tetragonal ordered In$_{0.5}$Al$_{0.5}$P (space group P-4m2), N in an interstitial position (N$_{\mathrm{i}}$) by DD-RSH-CAM => d$_{NN}$(N–P) at q = +1 1.58 Å, d$_{NN}$(N–P) at q = 0 1.66 Å, d$_{NN}$(N–P) at q = -1 1.70 Å